Calculated properties

## Ni(VO)2(PO4)2 [P21/c], at 300 K
r2SCAN+U results
phonon thermal conductivity (κph): 6.0 W/m·K
isotopically pure κph: 6.0 W/m·K
lattice thermal conductivity at a grain size of 100 nm: 4.0 W/m·K
thermal diffusivity of the lattice: 2.5 mm²/s
volumetric heat capacity at constant volume: 2.42 MJ/(m³ K)
heat-capacity-weighted phonon–phonon linewidth in per cent of frequency: 1.5

## Ag3SbSe2S2 [#5], mobile holes (h⁺)
HSE06+SOC results
(PF/τ)_max (300 K): 14 ×10¹⁰ W/(m K² s)
(PF/τ)_max (600 K): 33 ×10¹⁰ W/(m K² s)
(PF/τ)_max (900 K): 46 ×10¹⁰ W/(m K² s)

## BiGaS3 [#40]
r2SCAN and r2SCAN+rVV10 results
highest infrared-active longitudinal optical mode frequency: 399 cm^-1

## Na3VO4·3H2O [#146]
DFT-r2SCAN results
average frequency weighted by the Na partial VDOS: 191 cm^-1
average frequency weighted by the V partial VDOS: 411 cm^-1
average frequency weighted by the O partial VDOS: 402 cm^-1
average frequency weighted by the H partial VDOS: 1694 cm^-1

## Sr2ScMoO6 [#14]
DFT-HSE06 results
optical dielectric constant: 4.85
refractive index: 2.20
birefringence magnitude: 0.065
below-gap reflectance: 0.141
αe: 17.3 Å³ per formula unit

## Mg2Zn3SeS4 [I-4m2]
DFT-r2SCAN results
optical dielectric constant: 4.81
ε_ion: 2.97
refractive index: 2.19
birefringence magnitude: 0.031
below-gap reflectance: 0.140
αe: 28.6 Å³ per formula unit

## NaCu3F7 [#15], at 300 K
DFT-r2SCAN results
phonon thermal conductivity (κph): 1.6 W/m·K
isotopically pure κph: 1.6 W/m·K
lattice thermal conductivity at a grain size of 100 nm: 1.5 W/m·K
thermal diffusivity of the lattice: 0.53 mm²/s
volumetric heat capacity at constant volume: 3.00 MJ/(m³ K)
heat-capacity-weighted phonon–phonon linewidth in per cent of frequency: 7.5

## Zn2AuGaTe4 [I-42m]
r2SCAN+rVV10 results
remark: without LO-TO splitting
highest phonon wavenumber at q = 0 (without LO–TO splitting): 212 cm^-1